{"compound": "α-cristobalite SiO2 (101) with silanol number α_OH = 4.9 nm⁻² (single silanols)", "system": "N atom (in C4H12NSi; bonded to H, C and Si; accepting an H bond from O, donating an H bond to O) of the adsorbed product of the step O-H* + SiH2(NHtBu)2 → O-SiH2(NHtBu)* + tBuNH2, coverage 0.61 per nm²", "method": "r²SCAN+rVV10", "remark": "the product may have lower forms", "bond length N-H [Å]": 1.02, "bond length N-C [Å]": 1.49, "bond length N-Si [Å]": 1.74, "hydrogen-bond length from H to its acceptor (accepted from O) [Å]": 1.69, "hydrogen-bond length from H to its acceptor (donated to O) [Å]": 2.19, "height above the adsorbate-free surface's top heavy atom [Å]": 1.4}
{"compound": "reaction RuCp(CO)2* → RuCp(CO)* + CO* on Ru(10-11)", "method": "optB88-vdW//rev-vdW-DF2", "remark": "this method puts whole depositions too far uphill", "reaction energy (each species adsorbed separately) [eV]": -0.40}
{"compound": "thermal ALD of NbSi2 on Si-terminated NbSi2(10-12) using Nb(CH3O)5 and then SiH3CH3", "system": "doses: 10 Pa for 2 s then 100 Pa for 10 s, with 5 s purges", "method": "a mean-field microkinetic model on r²SCAN+rVV10//rev-vdW-DF2 (worse than guessing on published processes)", "remark": "this model missed its lab check; growth from the precursor alone may be false; the model has no sink for the precursor's carbon, so any that stays limits growth; saturation is unsure, as dense layers rebuild the surface; no growth of NbSi2, with solid C favoured; that may be false, as this functional puts deposition too far uphill", "net Nb growth per cycle (200 °C) [atoms/nm²]": 0.00, "net Si growth per cycle (200 °C) [atoms/nm²]": 0.00}
{"compound": "Cl-covered Si0.5Ge0.5(100)(2×1) (two Cl per dimer, one on each atom)", "system": "one impact of a neutral 25 eV Ar atom, incident along the normal, on a line that passes 1.58 Å from Cl 1.9 Å above the top and 1.82 Å from Si 2.5 Å below the top, slab at 0 K, depths below the host's highest atom, negative above it", "method": "r²SCAN molecular dynamics", "remark": "one trajectory, not a mean", "depth of the projectile (at 1.2 fs) [Å]": -5.21, "depth of the projectile (at 7.1 fs) [Å]": -4.56, "depth of the projectile (at 13 fs) [Å]": -3.91, "depth of the projectile (at 19.1 fs) [Å]": -3.26, "depth of the projectile (at 24.4 fs) [Å]": -2.75, "depth of the projectile (at 25.8 fs) [Å]": -2.62}
{"compound": "electron-impact ion-pair formation from gas-phase Ir(OH)3 yielding Ir(OH)2⁺ and OH⁻", "method": "B2GP-PLYP-D3(BJ)//ωB97X-D3(BJ)", "remark": "not checked against measurements; includes a large, rough spin-orbit shift", "thermochemical threshold energy at 0 K [eV]": 9.98}
{"compound": "otherwise hydrogen-covered silicon (110) surface", "system": "reaction GeH3C4H9(g) → GeH2C4H9* + H* (dissociative adsorption) at two bonded surface atoms (bare Si and bare Si), 1.25 nm² cell", "method": "transition-state theory on rev-vdW-DF2//r²SCAN+rVV10", "remark": "r2SCAN+rVV10 missed its lab check on barriers", "log10 of the rate constant of crossing the barrier in s⁻¹ (from the adsorbed state, 400 °C)": 10.2, "log10 of the rate constant of crossing the barrier in s⁻¹ (from the adsorbed state, 600 °C)": 10.8, "log10 of the rate constant of crossing the barrier in s⁻¹ (from the adsorbed state, 800 °C)": 11.2, "log10 of the rate constant of crossing the barrier in s⁻¹ (from the adsorbed state, 1000 °C)": 11.5}
{"compound": "lone Al atom on free-standing graphene with a single C vacancy, strained by +6% biaxially", "method": "r²SCAN+rVV10", "remark": "not checked against measurements; the atom falls into the opening, which then holds it; leaving the opening costs more", "barrier to pass through the sheet from where it lands [eV]": 0.00}
{"compound": "amorphous InGaZnO4 with a low mass density of 5.24 g cm⁻³", "system": "In atom (neighbours O at 2.13, 2.13, 2.14, 2.15, 2.34 and 2.35 Å; nearest metal Zn at 2.97 Å; 4.88 Å from the defect) at an O vacancy (charge +1; the missing O was bonded to 2 Ga and 1 Zn; nearest metals Ga at 1.8 Å, Zn at 2.1 Å, Ga at 2.5 Å, In at 3.4 Å and In at 3.7 Å)", "method": "r2SCAN", "remark": "not checked against measurements; a learned potential made the glass; this method's Ga and In couplings were 30 to 70% too small in two measured radicals; the isotropic part lacks core polarization; this form is never the stable one in HSE06", "isotropic ¹¹⁵In hyperfine coupling [MHz]": 54.8, "principal ¹¹⁵In hyperfine value (smallest in size) [MHz]": 53.4, "principal ¹¹⁵In hyperfine value (middle in size) [MHz]": 53.5, "principal ¹¹⁵In hyperfine value (largest in size) [MHz]": 57.6}
{"compound": "wurtzite ZnO", "system": "(In_Zn–Vac_Zn) defect complex, charge 0, spin 1/2, about C1 symmetry, nucleus: O with 4 Zn at 1.96 to 1.98 Å, 3.0 Å from the atom with the most spin", "method": "PBEsol on HSE06 geometries", "isotropic ¹⁷O hyperfine coupling a [MHz]": -1.37, "axial ¹⁷O hyperfine coupling b (A∥ = a + 2b) [MHz]": -6.92, "quadrupole coupling eQVzz/h of ¹⁷O [MHz]": -0.59, "net spin on the atom (in its Voronoi cell) [electrons]": 0.041}
{"compound": "bare W(110) versus amorphous SiO2 with 4.1 OH per nm²", "system": "initial uptake of HfCl4 after the inhibitor C6H6 (100 Pa; a layer with a one-molecule gap in each cell wherever it stays), precursor at 10 Pa", "method": "transition-state theory on r²SCAN+rVV10 (no better than guessing on published processes)", "remark": "this method missed its lab check on sticking probabilities; first steps on ideal surfaces, not a film's selectivity; one patch of a glass that a learned potential made; the slab has a lower form; this approach missed its lab check on selectivity; uptake on W(110) may be too high", "log10 of the uptake rate on W(110) over that on SiO2 (150 °C)": 0.0, "log10 of the uptake rate on W(110) over that on SiO2 (250 °C)": 0.0, "log10 of the uptake rate on W(110) over that on SiO2 (350 °C)": 0.0}
{"compound": "aqueous complex formation ([Zn(H2O)6]^2+ + C3H5NO2S^2- = [Zn(C3H5NO2S)(H2O)2] + 4 H2O)", "system": "ligand, in any protonation state: L-cysteinate", "method": "ωB97M-V/SMD//B3LYP-D4 with no outer waters", "remark": "this method missed its lab check; the method's mean absolute error on like measurements is 8.1 log units", "log10 of the binding constant at 25 °C": 26.8, "standard Gibbs energy of reaction at 25 °C [kJ/mol]": -153.0}
{"compound": "In-Ga-Zn oxide (amorphous, 4:2:3 metal atomic ratio)", "system": "Zn atom (bonded to 4 O; 2.54 Å from the defect) at interstitial H (charge -1; as a hydroxyl; nearest metals Zn at 2.5 Å, In at 2.7 Å, In at 2.7 Å, In at 2.9 Å and Ga at 3.1 Å)", "method": "r2SCAN", "remark": "such values missed their lab check; a learned potential made the glass; it may ionize in a larger cell; metals trap two of the electrons, and in HSE06 such forms are almost never as stable as charge +1", "quadrupole coupling C_Q of ⁶⁷Zn [MHz]": -20.9, "field-gradient asymmetry η": 0.58}
{"compound": "gas-phase ion-pair formation e⁻ + V(OMe) → V⁺ + OCH3⁻ + e⁻", "method": "B2GP-PLYP-D3(BJ)//ωB97X-D3(BJ)", "remark": "not checked against measurements", "thermochemical threshold energy at 0 K [eV]": 8.92}
{"compound": "a-Si3N4 slab terminated by NH2 (4.3 nm⁻²) and NH (4.3 nm⁻²)", "system": "reaction N-H* + HfI4 → N-HfI3* + HI, 1.16 nm² cell", "method": "optB88-vdW//r²SCAN+rVV10", "remark": "r2SCAN+rVV10 missed its lab check on barriers; includes a surface proton's move; its edge-sharing tetrahedra may be unusually reactive; one patch of a glass that a learned potential made; the slab has a lower form", "activation barrier (from the adsorbed state) [eV]": 0.95}
{"compound": "gas-phase oxygen transfer MoO2(acac)2 + CO → MoO(acac)2 + CO2", "system": "acac: acetylacetonate", "method": "PW6B95-D3(BJ)//ωB97X-D3(BJ)", "remark": "the same calculation in ωB97M-V missed its lab check on transition metals' reaction enthalpies", "reaction enthalpy at 298 K [kJ/mol]": -38.4}
{"compound": "pristine amorphous Al2O3", "system": "methoxo(methyl)bis(methylcyclopentadienyl)hafnium adsorbed, 1.11 nm² cell, gas at 10 Pa", "method": "transition-state theory on ωB97M-V//r²SCAN+rVV10", "remark": "not checked against measurements; one patch of a glass that a learned potential made; the adsorbed molecule has a nearly broken bond", "log10 of the equilibrium fractional coverage by the intact molecule, ignoring reactions (250 °C)": 0.0}
{"compound": "unsupported 8-cation-layer ZrO2 (112) slab cleaved from the tetragonal P42/nmc phase", "system": "indexed on a 3.6 × 3.6 × 5.2 Å cell, with 3 H2O taken up on each face per 37 Å² cell", "method": "PBEsol on r²SCAN+rVV10 geometries", "remark": "not checked against measurements; it may have no barrier to the lower form; some molecules are loosely bound and turn easily; sensitive to the arrangement of H; only metastable", "magnitude of the difference between its faces' vacuum levels [eV]": 0.00}
{"compound": "cubic diamond (C)", "system": "Mg_i center, charge +2, no free-carrier scattering, 1e20 defects/cm³", "method": "HSE06 (partly with r²SCAN force constants) + T-matrix and Boltzmann transport", "remark": "the same calculation in r2SCAN missed its lab check on dopants that give free carriers; from a small supercell, whose images affect the defect strongly", "reduction of the lattice thermal conductivity at 300 K [%]": 74, "added thermal resistivity at 300 K [m K/kW]": 1.1}
{"compound": "H2S adsorbed on clean cubic TaN(100) (distorted)", "system": "coverage 0.65 per nm², intact", "method": "RPBE", "remark": "the thin slab distorts; the surface is metastable, as it has a lower form; at best metastable, as a reacted form is lower in r2SCAN+rVV10", "shortest bond from adsorbate S to surface Ta [Å]": 2.73}
{"compound": "the gas-phase dissociation Si(SiCl3)Cl2 → SiCl2 + SiCl3", "method": "ωB97M-V//ωB97X-D3(BJ)", "remark": "not checked against measurements", "bond dissociation energy at 0 K [eV]": 1.41}
{"compound": "gaseous CoCp(CO)", "system": "name: carbonyl(cyclopentadienyl)cobalt", "method": "ωB97M-V without VV10//ωB97X-D3(BJ)", "dipole moment [D]": 0.94}
{"compound": "clean Si-Co-Si trilayer-terminated CoSi2(111)", "system": "surface Co atom (bonded to 7 Si, and to Mo of the adsorbate; 0.6 Å below the adsorbate-free surface's top heavy atom) beside reacted Mo(CO)6 (split into C5MoO5 (on Co and Si) and CO (on Co)), coverage 0.91 per nm²", "method": "r²SCAN ΔSCF on r²SCAN+rVV10 geometries", "remark": "its lab check passed, but had no case like this; other products may be lower", "core-level Co 2p3/2 binding-energy shift (relative to the substrate's own line) [eV]": -0.18, "initial-state part of the Co 2p3/2 shift (relative to the substrate's own line) [eV]": -0.09, "final-state (screening) part of the Co 2p3/2 shift (relative to the substrate's own line) [eV]": -0.09}
{"compound": "amorphous In-Ga-Zn oxide (In:Ga:Zn = 2:1:3)", "system": "Zn atom (bonded to 3 O and 1 H; to 4 O without the defect; 1.74 Å from the defect) at an O vacancy holding two H (charge 0; as two H on metals; the missing O was bonded to 1 In, 1 Ga and 2 Zn; nearest metals Ga at 1.9 Å, Zn at 2.1 Å, Zn at 2.1 Å, In at 2.4 Å and Zn at 3.3 Å)", "method": "r2SCAN", "remark": "not checked against measurements; a learned potential made the glass; with the core hole its sign may differ", "initial-state Zn 1s binding-energy shift (relative to its element's mean in the defect-free film) [eV]": 0.33, "initial-state Zn 1s binding-energy shift (relative to the same atom without the defect) [eV]": 0.35}
{"compound": "a-In-Ga-O (cation ratio In:Ga = 3:1)", "system": "In atom (bonded to 6 O at 2.05 to 2.29 Å), defect-free, quenched sample 2", "method": "r²SCAN with semicore states", "remark": "such values missed their lab check, which had only other elements; a learned potential made the glass", "quadrupole coupling C_Q of ¹¹⁵In [MHz]": -245}
{"compound": "antipolar orthorhombic (Pbca) Hf0.5Zr0.5O2 with Ga on 6.25% of the cation sites and compensating vacancies on 1.56% of the O sites", "system": "clamped to the polar phase's (001) plane at +2% biaxial strain, in its own lowest orientation, one quasi-random Hf15Zr15Ga2O63 cell", "method": "PBEsol", "remark": "not checked against measurements", "computed band gap (counting any defect levels) [eV]": 3.6}
{"compound": "pair of neutral Mn and Sr atoms in vacuum", "system": "lowest electronic state found, spin-unrestricted", "method": "scalar-relativistic r²SCAN", "net number of unpaired spins (0.25 Å apart)": 1, "net number of unpaired spins (0.3 Å apart)": 1, "net number of unpaired spins (0.35 Å apart)": 5, "net number of unpaired spins (0.4 Å apart)": 5, "net number of unpaired spins (0.45 Å apart)": 5, "net number of unpaired spins (0.5 Å apart)": 1}
{"compound": "gas-phase ion-pair formation e⁻ + BH(OMe)2 → B(OMe)2⁺ + H⁻ + e⁻", "method": "B2GP-PLYP-D3(BJ)//ωB97X-D3(BJ)", "remark": "not checked against measurements", "thermochemical threshold energy at 0 K [eV]": 9.90}
{"compound": "gaseous Al(SiCl2CH3)(CH3)2", "method": "ωB97X-D3(BJ)", "dipole moment [D]": 2.99}
{"compound": "gas-phase electron-impact reaction e + CF3CH2CF3 → CF3CH2⁺ + CF3 + 2e with rearrangement of the cation", "system": "parent molecule: 1,1,1,3,3,3-hexafluoropropane", "method": "PBE0-D3(BJ)//ωB97X-D3(BJ)", "thermochemical threshold energy at 0 K [eV]": 12.94}
{"compound": "OH-terminated amorphous HfO2 (6.7 OH nm⁻²)", "system": "reaction O-H* + Hf(MeCp)2Me(OMe) → O-Hf(MeCp)2Me* + MeOH (Hf(MeCp)2Me(OMe) = methoxo(methyl)bis(methylcyclopentadienyl)hafnium) at a full inhibitor layer of bis(dimethylamino)dimethylsilane (bound by SiMe2(NMe2)2 + H* → SiC4H12N* + C2H7N; 1.7 per nm²), less one molecule per cell,, 1.19 nm² cell, gas at 10 Pa", "method": "transition-state theory on optB88-vdW//r²SCAN+rVV10", "remark": "not checked against measurements; a spectator ligand has slipped on or left its metal; one patch of a glass that a learned potential made; with estimated vibrations", "log10 of the net rate per site in s⁻¹, ignoring competing reactions (150 °C)": -3.1, "log10 of the net rate per site in s⁻¹, ignoring competing reactions (250 °C)": -0.7, "log10 of the net rate per site in s⁻¹, ignoring competing reactions (350 °C)": -0.8}
{"compound": "gaseous boron tribromide (BBr3)", "system": "Br atom (bonded to B; one of 3 alike), isolated molecule", "method": "HSE06 ΔSCF on r²SCAN+rVV10 geometries", "core-level Br 3d5/2 binding energy (from the vacuum level, calibrated to one measured line) [eV]": 76.73, "core-level Br 3d5/2 binding-energy shift (relative to Br bonded to H in gaseous HBr) [eV]": -0.63}
{"compound": "gas-phase dissociative ionization e⁻ + Ir(Me-amd)(C2H4) → Ir(C2H4) + Me-amd⁺ (rearranged) + 2 e⁻", "system": "Me-amd: N,N'-dimethylacetamidinato", "method": "PBE0-D3(BJ)//ωB97X-D3(BJ)", "remark": "not checked against measurements", "thermochemical threshold energy at 0 K [eV]": 11.79}